Calculated properties

Task: estimate the LDA result for the (11-20) surface of AuAgIn (R3m) (4.7 Å film) (remark: doubtful: the k-mesh, or the interpolation on it, may be too coarse).
Answer: average DOS within approximately ±0.2 eV of the Fermi level 0.504 states/eV per atom

Task: estimate the r²SCAN result for NiAuSn8 (C222, no. 21).
Answer: average DOS within approximately ±0.2 eV of the Fermi level 0.328 states/eV per atom

Q: What does PBE give for a WMoGe2Si2(0 1 0) slab (Cm, no. 8) (9.8-Å-thick slab)?
A: The average DOS within approximately ±0.2 eV of the Fermi level is 0.585 states/eV per atom.

Task: estimate the vdW-DF2 result for a (0001) film of NbSi2 (about 13 Å thick).
Answer: average DOS within approximately ±0.2 eV of the Fermi level 0.700 states/eV per atom

Q: What does r²SCAN give for TiNbRu2 (P4/mmm, no. 123)?
A: The average DOS within approximately ±0.2 eV of the Fermi level is 0.730 states/eV per atom and the avg. Fermi velocity vF is 3.530 10⁵ m/s.

Q: What does PBEsol give for the (110) surface of Ti2ZnSi (Pmmm) (6.8 Å film)?
A: The average DOS within approximately ±0.2 eV of the Fermi level is 1.159 states/eV per atom.

Q: What does RPBE give for a (001)-cut slab of CuAl5 (thickness ≈ 13 Å, indexed as {111} in the underlying cubic cell, Pt substituted for the outermost Al) (remark: doubtful)?
A: The average DOS within approximately ±0.2 eV of the Fermi level is 0.286 states/eV per atom.

Task: estimate the PBEsol result for B2 HfRu (Pm-3m, no. 221).
Answer: average DOS within approximately ±0.2 eV of the Fermi level 0.224 states/eV per atom

Q: What does LDA give for CaSn (Cmcm, no. 63)?
A: The average DOS within approximately ±0.2 eV of the Fermi level is 0.499 states/eV per atom.

Task: estimate the PBE result for the (110) surface of PtNiSi2 (P4mm) (9.2 Å film).
Answer: average DOS within approximately ±0.2 eV of the Fermi level 0.230 states/eV per atom

Task: estimate the PBE+D3(BJ) result for a two-dimensional crystal of ordered HfSe1.5Te0.5 (Cm, no. 8) (number of layers: 1) (remark: doubtful).
Answer: average DOS within approximately ±0.2 eV of the Fermi level 0.109 states/eV per atom

Q: What does PBE+rVV10L give for a (001) film of TiSi2 (about 7 Å thick)?
A: The average DOS within approximately ±0.2 eV of the Fermi level is 0.453 states/eV per atom.

Task: estimate the LDA result for a sheet of 3R-NbS2 (R3m) (1 layer).
Answer: average DOS within approximately ±0.2 eV of the Fermi level 0.854 states/eV per atom

Q: What does SCAN give for a (001)-cut slab of WSi2 (tungsten disilicide) (thickness ≈ 12 Å, Ge substituted for the outermost Si)?
A: The average DOS within approximately ±0.2 eV of the Fermi level is 0.507 states/eV per atom.

Q: What does PBEsol give for PdAg2ZnAl4 (Amm2, no. 38)?
A: The average DOS within approximately ±0.2 eV of the Fermi level is 0.238 states/eV per atom.

Q: What does PBEsol give for a NiCu5(0 1 0) slab (C2/m, no. 12) (5.4-Å-thick slab) (remark: doubtful)?
A: The average DOS within approximately ±0.2 eV of the Fermi level is 0.434 states/eV per atom.

Q: What does rSCAN give for the (100) surface of ZrNiGe2 (Pmn21) (7.9 Å film)?
A: The average DOS within approximately ±0.2 eV of the Fermi level is 0.494 states/eV per atom.

Q: What does PBEsol give for the (110) surface of CoNiCu (I4mm) (5.2 Å film)?
A: The average DOS within approximately ±0.2 eV of the Fermi level is 1.185 states/eV per atom, the spin polarisation in the vicinity of the Fermi level is -75.23 % and the largest local magnetic moment (spin contribution) is 1.866 μ_B.

Task: estimate the PBE result for a Ga3Sn(0 1 0) slab (Cm, no. 8) (10.5-Å-thick slab).
Answer: average DOS within approximately ±0.2 eV of the Fermi level 0.245 states/eV per atom

Q: What does r²SCAN give for a MgTaN2(1 1 0) slab (P4/mmm, no. 123) (10.9-Å-thick slab)?
A: The average DOS within approximately ±0.2 eV of the Fermi level is 0.165 states/eV per atom.

Task: estimate the PBE result for a PtSn4(0 0 1) slab (Ccce, no. 68) (12.8-Å-thick slab).
Answer: average DOS within approximately ±0.2 eV of the Fermi level 0.464 states/eV per atom

Task: estimate the r²SCAN result for a Ta5NbN6(10-10) slab (P-62m, no. 189) (13.5-Å-thick slab).
Answer: average DOS within approximately ±0.2 eV of the Fermi level 0.218 states/eV per atom

Q: What does PBE give for Mo3Al (Immm, no. 71)?
A: The average DOS within approximately ±0.2 eV of the Fermi level is 0.769 states/eV per atom and the avg. Fermi velocity vF is 3.702 10⁵ m/s.

Task: estimate the PBEsol result for Pt3Se4Te2 (C2/m, no. 12) (remark: doubtful: it relaxed to a cell whose proportions differ from the given one's by over 8%).
Answer: average DOS within approximately ±0.2 eV of the Fermi level 0.320 states/eV per atom